First-principles data

- In3GaAl2N6 (Cm), -2.4% biaxial strain in the (001) plane: PBEsol electron effective mass 0.14 electron masses
- NaCl-type ScSe: LDA (remark: without LO-TO splitting) highest zone-center phonon 258 cm⁻¹
- CsCu2F3 (Cmcm): revTPSS (remark: doubtful: it includes the strain energy of another functional's geometry) formation energy -1.42 eV per atom
- HfSnO4 (R-3m): PBEsol volume 10.8 Å³ per atom
- Ru9Pt (P-6m2), -1.5% biaxial strain in the (10-10) plane: PET-MAD-S 1.6 (machine-learned potential) volume 13.4 Å³ per atom
- In5S5Cl (P21/m): HSE06@PBE computed band gap 1.91 eV
- ScGe2SbS5, freestanding sheet, +1% biaxial strain in its plane: PBE (remark: doubtful) electron affinity 5.61 eV
- SrZn2 (Fd-3m): PET-MAD-S 1.6 (machine-learned potential) lowest optical phonon at the zone centre (negative if imaginary) 51.81 cm⁻¹